Simulation summary

Sr<sub>2</sub>Ag<sub>4</sub>InGe<sub>3</sub> in P-4m2, no. 115
functional: DFT-r2SCAN
intensity reflection coefficient at 450 nm: 34 %
intensity reflection coefficient at 550 nm: 53 %
intensity reflection coefficient at 633 nm: 68 %
intensity reflection coefficient at 650 nm: 68 %